First-principles data

Task: estimate the PBEsol ΔSCF on r²SCAN+rVV10 geometries result for a surface Al atom (bonded to 3 O, and to N of the adsorbate; 0.4 Å above the adsorbate-free surface's top heavy atom; Al-O 1.73 to 1.75 Å, Al-adsorbate N 1.94 Å) beside intact adsorbed Ta(NMe2)5 on bare α-Al2O3(0001) (coverage 0.73 per nm²) (remark: its lab check passed, but had no case like this; partly dissociated, with a bond stretched by over 18%; its calibration, in a metal, may not carry over; at best metastable, as a reacted form is lower).
Answer: core-level Al 2p3/2 binding energy (from the vacuum level of the adsorbate-free surface, calibrated to one measured line) 77.54 eV

Q: What does PBEsol ΔSCF on r²SCAN+rVV10 geometries give for an Al atom (in C2H6Al; bonded to 2 C, and to Si of the surface) of the adsorbed product of the step Si-H* + AlMe3 → Si-AlMe2* + CH4 on Si0.5Ge0.5(100)-(2×1), with one H on each dimer atom (coverage 0.82 per nm²) (remark: its lab check passed, but had no case like this; one random arrangement of the alloy; its calibration, in a metal, may not carry over; the product may have lower forms)?
A: The core-level Al 2p3/2 binding energy (from the vacuum level of the adsorbate-free surface, calibrated to one measured line) is 77.92 eV.

Q: What does PBEsol ΔSCF on r²SCAN+rVV10 geometries give for an Al atom (in C4H10Al; bonded to 2 C, and to 2 N of the surface) of reacted AlEt3 (split into C4H10Al (on Al and N) and C2H5 (on Al)) on clean (10-10)-oriented AlN surface (coverage 1.08 per nm²) (remark: its lab check passed, but had no case like this; its calibration, in a metal, may not carry over; other products may be lower)?
A: The core-level Al 2p3/2 binding energy (from the vacuum level of the adsorbate-free surface, calibrated to one measured line) is 78.36 eV.

Q: What does r²SCAN ΔSCF on r²SCAN+rVV10 geometries give for a surface Al atom (bonded to 8 Al, and to O of the adsorbate; 0.2 Å above the adsorbate-free surface's top heavy atom) beside intact adsorbed HCOOH on clean Al(111) (coverage 0.91 per nm²) (remark: its lab check passed, but had no case like this)?
A: The core-level Al 2p3/2 binding energy (from the Fermi level, calibrated to one measured line) is 73.11 eV, the core-level Al 2p3/2 binding-energy shift (relative to the substrate's own line) is 0.45 eV, the initial-state part of the Al 2p3/2 shift (relative to the substrate's own line) is 0.40 eV and the final-state (screening) part of the Al 2p3/2 shift (relative to the substrate's own line) is 0.05 eV.

Task: estimate the RPBE ΔSCF on r²SCAN+rVV10 geometries result for a surface Al atom (bonded to 6 Ni and 4 Al, and to O of the adsorbate; 0.1 Å above the adsorbate-free surface's top heavy atom) beside intact adsorbed phenol on clean (110)-oriented NiAl surface (coverage 1.08 per nm²) (remark: its lab check passed, but had no case like this; its calibration, in a metal, may not carry over).
Answer: core-level Al 2p3/2 binding energy (from the Fermi level, calibrated to one measured line) 72.78 eV

Q: What does r²SCAN ΔSCF on r²SCAN+rVV10 geometries give for an Al atom (bonded to C and 2 Cl, and to Si of the surface) of intact adsorbed AlMeCl2 on clean NiSi(010) surface (indexed in Pnma with b as the shortest axis) (coverage 0.89 per nm²) (remark: its lab check passed, but had no case like this; the thin slab distorts; the surface is metastable, as it has a lower form; its calibration, in a metal, may not carry over; at best metastable, as a reacted form is lower)?
A: The core-level Al 2p3/2 binding energy (from the Fermi level, calibrated to one measured line) is 73.53 eV.

Task: estimate the HSE06 ΔSCF on r²SCAN+rVV10 geometries result for an Al atom (bonded to 3 Cl, and to O of the surface) of intact adsorbed AlCl3 on non-crystalline Si2N2O with 1.7 NH2, 3.4 OH and 3.4 NH terminations per nm² (coverage 0.85 per nm²) (remark: its lab check passed, but had no case like this; one small patch, and a learned potential made the glass; the surface is metastable, as it has a lower form; its calibration, in a metal, may not carry over; a bond of the surface opens).
Answer: core-level Al 2p3/2 binding energy (from the vacuum level of the adsorbate-free surface, calibrated to one measured line) 78.97 eV